## Rb5AuI4 (No. 139)
r2SCAN results
remark: doubtful
hole effective mass (harmonic mean over directions): 2.156 mₑ

## Ti3S2O4 (No. 12)
TM results
remark: doubtful: it includes the strain energy of another functional's geometry
TiS2–TiO2 mixing energy (P-3m1 endmembers as reference): 12.23 meV/atom

## ZrTiTa2Nb4Ge4 (I4mm)
r2SCAN-L results
average DOS within approximately ±0.4 eV of the Fermi level: 0.470 states/eV per atom

## InB5P6 (No. 146)
GFN1-xTB (tight binding) results
B0: 126 GPa

## CsAgH4N2 (Pm)
PBEsol results
CBM effective mass: 0.46 mₑ

## Pb5SSeTe3 (No. 160)
PBEsol results
V/N: 39.8 Å^3/atom

## gamma-Si3N4, +3% uniaxial strain along [111]
HSE06 results
theoretical minimum vertical band gap: 4.489 eV
experiment: unstrained Si3N4 (c (cubic), Fd-3m): band gap = 4.8 eV

## BAl6P6As (No. 160)
PET-MAD-S 1.6 (machine-learned potential) results
G_VRH: 49.41 GPa
Hill Young's modulus EH: 124.0 GPa
C11: 151.7 GPa
C12: 51.67 GPa
C13: 41.61 GPa
C33: 184.5 GPa

## Ga2Al3N3P2 (No. 160)
SevenNet-0 (machine-learned potential) results
B0: 85 GPa

## ZnNiO2 (No. 47)
SevenNet-0 (machine-learned potential) results
V/N: 9.8 Å^3/atom

## MgFeF6 (R-3), +1.6% biaxial strain in the (0001) plane
r2SCAN results
theoretical density: 3.260 g/cm3
average nearest-neighbour interatomic distance: 1.852 Å
minimum first-shell coordination distance d_min of Mg: 1.985 Å
maximum first-shell bond length around magnesium: 1.985 Å

## Ge3Si (No. 12)
HSE06 results
theoretical minimum vertical band gap: 1.134 eV

## BaCoRhGe2 (I-4m2)
HSE06 results
theoretical bandgap energy: 0.00 eV

## PtPdAgIn (No. 47)
HSE06 results
average DOS within approximately ±0.2 eV of the Fermi level: 0.179 states/eV per atom
⟨vF⟩: 6.906 10⁵ m/s

## CuGeNO (No. 59)
r2SCAN results
wavenumber of the lowest-lying optical phonon at the Brillouin zone centre (negative if imaginary): 56.79 1/cm

## InGaAl3As5 (No. 44)
PET-MAD-S 1.6 (machine-learned potential) results
G_VRH: 36.57 GPa
Hill Young's modulus EH: 92.44 GPa
VRH Poisson's ratio: 0.264
Vickers hardness (empirical model): 5.522 GPa
longitudinal acoustic velocity (polycrystalline average): 5.066 km/s
isotropic aggregate VS: 2.869 km/s

## Ca2Pt3Sb (No. 166)
PBEsol results
B0: 125 GPa

## Ba2ZnTeO6 (Fm-3m)
MS2 results
theoretical minimum vertical band gap: 1.165 eV

## YLaRu2Sn2 (No. 99)
PBEsol results
average DOS within approximately ±0.2 eV of the Fermi level: 0.745 states/eV per atom
G_VRH: 33.53 GPa
Hill Young's modulus EH: 88.42 GPa
C11: 154.1 GPa
C12: 70.21 GPa
C13: 42.40 GPa

## Ni6Ga4AlSi (No. 139)
r2SCAN results
formation energy from the elements: -0.42 eV/atom

## SrCuO6I (No. 149), +1.5% uniaxial strain along [1-100], other dimensions held
PBEsol+DMFT results
largest screened d-shell local moment in the paramagnetic phase: 1.590 Bohr magnetons
largest instantaneous d-electron local moment: 1.679 Bohr magnetons

## Ba2AlTaO6 (No. 225)
SCAN+rVV10 results
V/N: 12.5 Å^3/atom

## LiGaS2 (No. 122)
PET-OMat-S (machine-learned potential) results
C44: 35.14 GPa
VRH Poisson's ratio: 0.270
longitudinal acoustic velocity (polycrystalline average): 5.152 km/s
isotropic aggregate VS: 2.892 km/s
Debye temperature (elastic): 350.2 K

## HOF (No. 19), at 4 GPa
r2SCAN+D4 results
theoretical bandgap energy: 4.36 eV